First-principles data

Compound & Case & Functional & Remark & Reactive adsorption energy from the gas (negative if exothermic) [eV] \\
\hline
F₂ adsorbed on germanium (100)-(2×1) terminated with one H per dimer atom & coverage 0.78 per nm², reacted: split into HF (with H from the surface, unbound) and F (on Ge), 1 F-F bond opened & RPBE-D3//r2SCAN+rVV10 & not checked against measurements & -6.16 \\